DFT results

Compound  Case  Theory  d_min(Ru_ads-Ru_surf) [Å]  Nearest-neighbour C_ads–Ru_surf distance [Å]  Length of the longest Ru-C bond within the adsorbed species [Å]  Longest carbon-carbon bond length in the adsorbate [Å]
Ru(cyclo[CCHCHCHCHCH])(chd) adsorbed on Ru(10-11)  chd: 1,3-cyclohexadiene  rev-vdW-DF2  2.53  2.14  2.25  1.54